First-principles data

[PET-MAD-S 1.6 (machine-learned potential)] InGaSe3 (P63/mmc): elastic stiffness c44 = 28.30 GPa, Hill-averaged Poisson ratio = 0.369, polycrystalline longitudinal sound velocity = 3.924 km/s, speed of sound (shear waves, polycrystal) = 1.787 km/s, Debye characteristic temperature from elastic data = 205.3 K
[r2SCAN] LiPt (Pm-3m, #221): elastic stiffness c44 = 71.83 GPa, Hill-averaged Poisson ratio = 0.326, polycrystalline longitudinal sound velocity = 3.760 km/s, speed of sound (shear waves, polycrystal) = 1.911 km/s, Debye characteristic temperature from elastic data = 273.2 K
[SevenNet-0 (machine-learned potential)] Ta2Co12P7 (P-6): elastic stiffness c44 = 57.72 GPa, Hill-averaged Poisson ratio = 0.398, polycrystalline longitudinal sound velocity = 5.587 km/s, speed of sound (shear waves, polycrystal) = 2.297 km/s, Debye characteristic temperature from elastic data = 344.0 K
[LDA] Pb2Ge (Fm-3m): elastic stiffness c44 = 2.67 GPa, Hill-averaged Poisson ratio = 0.456, polycrystalline longitudinal sound velocity = 2.406 km/s, speed of sound (shear waves, polycrystal) = 0.686 km/s, Debye characteristic temperature from elastic data = 76.44 K
[PBEsol] MgSc (Pm-3m), on the lattice of MgAg: elastic stiffness c44 = 74.45 GPa, direction-averaged ωp = 4.357 eV, mean ρ0 × λ over crystal directions = 8.766 10⁻¹⁶ Ω m², Hill-averaged Poisson ratio = 0.357
[PET-MAD-S 1.6 (machine-learned potential)] SrMg2N2 (P-3m1, #164): elastic stiffness c44 = 84.11 GPa
[Stillinger-Weber (force field)] Zn6SSe5 (P3m1, #156): elastic stiffness c44 = 28.60 GPa, Hill-averaged Poisson ratio = 0.314, polycrystalline longitudinal sound velocity = 4.610 km/s, speed of sound (shear waves, polycrystal) = 2.402 km/s, Debye characteristic temperature from elastic data = 284.2 K
[SevenNet-l3i5 (machine-learned potential)] La2PbHfO6 (R-3, #148): elastic stiffness c44 = 37.53 GPa, Hill-averaged Poisson ratio = 0.310, polycrystalline longitudinal sound velocity = 4.436 km/s, speed of sound (shear waves, polycrystal) = 2.327 km/s, Debye characteristic temperature from elastic data = 303.1 K